DFT results

orthorhombic NiTaTe5 in Cmcm, no. 63 by r2SCAN+rVV10 → electronic density of states N(E_F) with SO coupling 0.29 per eV per atom
Ti0.5V1.5GaC in P6_3/mmc, no. 194, random-alloy phase by DFT (r2SCAN) → mixing enthalpy ΔH_mix -0.5 meV atom⁻¹, regular-solution coefficient of the mixing energy -0.005 eV per shared site, density ρ 6.22 g/cm³, excess volume relative to Vegard's law -0.4 %
BeO in P63/m, (10-11) surface, ending in BeO over BeO and BeO, from the bulk band edges by hybrid DFT (HSE06) → E_vac − E_CBM 0.19 eV [measured: BeO (P63mc): electron affinity 1.5 eV]
Au0.746Pt0.254 in Fm-3m, no. 225, random-alloy phase by DFT (r2SCAN) → mixing enthalpy ΔH_mix 16.8 meV atom⁻¹, regular-solution coefficient of the mixing energy 0.089 eV per shared site, density ρ 19.32 g/cm³, excess volume relative to Vegard's law -0.3 %
anatase TiO2 in I41/amd, F on O's site next to Mg on Ti's site by hybrid DFT (HSE06) (remark: the host may rearrange around F_O–Mg_Ti(+1)) → net magnetic moment of the defect with charge +1 0 μB
Sc2(CN2)3 in R-3c, interstitial H by r2SCAN with HSE06 band edges → (+/-) CTL above the VBM 2.83 eV, (+/-) CTL below the CBM 1.84 eV
hexagonal Bi6Ti6Zr in P6/mmm, no. 191, v_Ti migration, path: the easiest by r2SCAN on a learned potential's paths → E_m 2.12 eV
monoclinic O9Ta3Y in P2_1/m, no. 11, yttrium vacancy defect by r2SCAN with HSE06 band edges (remark: By its imaginary polar vibration the perfect crystal would distort at 0 K, and these numbers are for the undistorted form) → 0–0 transition energy for electron capture starting from charge state +1 3.41 eV, relaxation energy for electron capture in charge state +1 1.75 eV, mean phonon energy E_ph for capture of an electron by the +1 charge state 83 meV, classical electron capture barrier ΔE_b (initial charge +1) 0.39 eV, free-to-bound emission peak (radiative electron capture, initial q = +1) 1.65 eV, photoluminescence linewidth at 300 K for recombination of a conduction-band electron with the defect in charge state +1 0.94 eV